Al(C₂H₅)₃* + TiCl₄* -> Al(C₂H₅)₃Cl* + TiCl₃* on γ-TiAl(110) with Al termination by rev-vdW-DF2 (remark: this method puts whole depositions too far uphill) → reaction energy (each species adsorbed separately) 0.49 eV
the reaction SiN* → N* + Si* on Si-terminated NiSi2(111) by RPBE//rev-vdW-DF2 (remark: not checked against measurements) → reaction energy (each species adsorbed separately) 0.56 eV
CH₃CCH(a) → CH₃CC(a) + H(a) step on the C49-TiSi₂(021) slab terminated by Si (bulk cell with a < c < b) by r2SCAN+rVV10//rev-vdW-DF2 (remark: not checked against measurements) → reaction energy (each species adsorbed separately) 0.08 eV
a-SiO₂ with 4.1 surface OH sites per nm², etch step (*O)3SiF + H2O(g) + H2O(g) → (*O)2SiF(OH) + *OH + H2O(g) (H2O breaking the Si-O back bond, with a second H2O as the proton's relay), at the Si that starts bonded to F at 1.58, O at 1.60, O at 1.61 and O at 1.63 Å, whose 1.61 Å bond breaks, 1.45 nm² cell by HSE06-D3(BJ)//r2SCAN+rVV10 with a ωB97M-V cluster correction (remark: not checked against measurements; one patch of a glass that a learned potential made; one site of one small amorphous model; other bonds change too; the reference surface relaxed to a lower form; the surface is metastable, as it has a lower form) → reaction energy (from the separated reactants to the separated products) -1.31 eV, reaction energy (from the separated reactants to the adsorbed products, before desorption) -1.79 eV, desorption energy of the gaseous product 0.48 eV
Al(C₂H₅)I(ads) → AlI(ads) + C₂H₅(ads) on Al₃Ti(110) with Al termination by RPBE//rev-vdW-DF2 (remark: this method puts whole depositions too far uphill) → reaction energy (each species adsorbed separately) 0.37 eV
amorphous WO₃ slab with a surface OH density of 4.1 per nm², modeling the native oxide on tungsten, reaction Hf(NMe2)4 → HfC8H24N4(H2)* (in which the surface's O-H bond parts, with what it took from the surface in brackets; Hf(NMe2)4 = tetrakis(dimethylamido)hafnium) at a full inhibitor layer of (dimethylamino)trimethylsilane (bound by SiMe3(NMe2) + H* → SiC3H9* + C2H7N; 2.7 per nm²), less one molecule per cell,, 1.46 nm² cell by optB88-vdW//r2SCAN+rVV10 (remark: not checked against measurements; one patch of a glass that a learned potential made) → reaction energy (from the separated reactants to the adsorbed products) -0.90 eV
amorphous SiOCN with 11% H (modelled as Si40O40N18C10H14), reaction Si-N + H2O → Si-OH + H-N of one molecule with one Si-N bond, mean over 3 typical bonds by rev-vdW-DF2 on r2SCAN+rVV10 geometries (remark: the same calculation in r2SCAN+rVV10 missed its lab check on reaction energies; the glass is a bond-switching model; at some sites the attacked bond doesn't fully break; at some sites it includes a lasting rearrangement of the glass) → reaction energy (from the free gas and the empty glass, negative if favourable) 0.80 eV
decomposition of surface-bound SiHOC(CH₃)(CHC(CH₃)(O)) to adsorbed acetylacetonate and adsorbed SiH on iridium (111), acac: acetylacetonate by rev-vdW-DF2 (remark: not checked against measurements) → reaction energy (each species adsorbed separately) 0.27 eV
reaction AlH2(Cp)* → AlH(Cp)* + H* on Al/Co-terminated CoAl(110) by RPBE//rev-vdW-DF2 (remark: this method puts whole depositions too far uphill) → reaction energy (each species adsorbed separately) 0.01 eV
amorphous Al₂O₃ film surface with an areal OH density of 7.2/nm², reaction BuPO3H2 → O2P(OH)Bu* + H* (by O-H scission; BuPO3H2 = butylphosphonic acid), 1.11 nm² cell by ωB97M-V//r2SCAN+rVV10 (remark: not checked against measurements; one patch of a glass that a learned potential made; other bonds change too; the slab has a lower form) → reaction energy (from the separated reactants to the adsorbed products, with the surface annealed) -2.31 eV
reaction Mo(CO)6* → Mo(CO)5* + CO* on Si-terminated tetragonal MoSi2(112) precovered with 2.4 Cl per nm², 1.65 nm² cell by RPBE//rev-vdW-DF2 (remark: this method puts whole depositions too far uphill) → reaction energy (each species adsorbed separately) 0.10 eV
bare Mo(110), reaction MoO2Cl2 → MoOCl2* + O* at a full inhibitor layer of butanoic acid (bound by nPrCOOH → C4H7O* + O* + ½ H2; 3.9 per nm²), 1.54 nm² cell by optB88-vdW//r2SCAN+rVV10 (remark: not checked against measurements; the inhibitors move aside, over an unknown barrier) → reaction energy (from the separated reactants to the adsorbed products) -2.19 eV
the reaction SiF2I2* → SiFI2* + F* on Si-terminated PtSi(011) (axes b < a < c) by RPBE//rev-vdW-DF2 (remark: not checked against measurements) → reaction energy (each species adsorbed separately) -1.38 eV
reaction Ru(acac)* + H* → Ru* + Hacac* on Al-terminated RuAl(100), Hacac: acetylacetone (enol), acac: acetylacetonate by r2SCAN+rVV10//rev-vdW-DF2 (remark: this method puts whole depositions too far uphill) → reaction energy (each species adsorbed separately) 0.41 eV
bare W(110), reaction Hf(NO3)4 → HfN4O12* (with its ring open) at a full inhibitor layer of aniline (bound by aniline → C6H6N* + ½ H2; 2.0 per nm²), less one molecule per cell,, 1.48 nm² cell by r2SCAN+rVV10 (remark: not checked against measurements; other bonds change too) → reaction energy (from the separated reactants to the adsorbed products) -19.00 eV
unpassivated clean GaN(11-20) surface, reaction Al (adatom) + Ga (top layer) → Al (top layer) + Ga (adatom) (an adatom's exchange into the top layer), 1.14 nm² cell by HSE06-D3(BJ)//r2SCAN+rVV10 (remark: not checked against measurements) → reaction energy -1.68 eV
surface dissociation step SiCl₂I* + * → SiCl₂* + I* on Co/Si-terminated CoSi(100) by RPBE//rev-vdW-DF2 (remark: not checked against measurements) → reaction energy (each species adsorbed separately) 0.22 eV
reaction W((CH3)3CN)2(N(CH3)2)* → W((CH3)3CN)(N(CH3)2)* + (CH3)3CN* on Si-terminated tetragonal WSi2(112) by r2SCAN+rVV10//rev-vdW-DF2 (remark: this method puts whole depositions too far uphill) → reaction energy (each species adsorbed separately) -0.64 eV
methyl-terminated OSG (SiCOH) with Me/Si ≈ 0.67 (Si₂₇C₁₈O₄₅H₅₄ cell), reaction Si-CH3 + HF → Si-F + CH4 of one molecule with one Si-CH3 bond, at one 1.84 Å bond picked for a low product, with the attacked Si bonded to 3 O and 1 C, and the leaving C to 3 H and 1 Si at angles of 107°, 112° and 113° to the bond by rev-vdW-DF2 on r2SCAN+rVV10 geometries (remark: the same calculation in r2SCAN+rVV10 missed its lab check on reaction energies; the glass is a bond-switching model) → reaction energy (from the free gas and the empty glass, with the by-product removed to the gas, negative if favourable) -1.59 eV
hydroxylated monoclinic HfO2(001), with 7.6 bridging OH per nm², etch step *Hf + *OH + HCl(g) + H2O(g) → *Hf-Cl + H2O(g) + H2O(g) (HCl turning OH into H2O, with H2O as the proton's relay), 1.06 nm² cell by r2SCAN+rVV10 (remark: not checked against measurements) → reaction energy (from the separated reactants to the separated products) 0.29 eV, reaction energy (from the separated reactants to the separated products, at the best site found) 0.08 eV, reaction energy (from the separated reactants to the adsorbed products, before desorption) -1.83 eV
Nb(110) with 7.3×10¹⁴ cm⁻² F adsorbed on the terrace, etch step *NbOF2 + *F → NbOF3(g) (the Nb is an adatom, and takes F from the terrace), 1.23 nm² cell by rev-vdW-DF2//r2SCAN+rVV10 (remark: not checked against measurements; its electronic state is in doubt) → reaction energy (to the separated products) 2.69 eV, reaction energy (to the adsorbed products, before desorption) 0.15 eV, reaction energy (to the adsorbed product in its lowest form found) -0.18 eV
Si₄₄N₆₂H₂₆ model of a-SiN:H with 20% hydrogen content, reaction Si-N + H2O → Si-OH + H-N of one molecule with one Si-N bond, lowest found in a search over such bonds by PBE0-D3(BJ) on r2SCAN+rVV10 geometries (remark: the same calculation in r2SCAN+rVV10 missed its lab check on reaction energies; the glass is a bond-switching model; includes a lasting rearrangement of the glass) → reaction energy (from the free gas and the empty glass, negative if favourable) -1.59 eV
CHNH* fragmentation step giving CH* + NH* on an Al₃Sc(111) slab with an Al/Sc mixed termination by RPBE//rev-vdW-DF2 (remark: not checked against measurements) → reaction energy (each species adsorbed separately) -0.63 eV
organosilicate glass (SiCOH) with one methyl group to each Si (modelled as Si22C22O33H66), reaction Si-O + NH3 → Si-NH2 + H-O of one molecule with one Si-O bond, at one 1.63 Å bond picked as typical, with the attacked Si bonded to 3 O and 1 C, and the leaving O to 2 Si at an angle of 148° to the bond by PBE0-D3(BJ) on r2SCAN+rVV10 geometries (remark: the same calculation in r2SCAN+rVV10 missed its lab check on reaction energies; the glass is a bond-switching model) → reaction energy (from the free gas and the empty glass, negative if favourable) 0.59 eV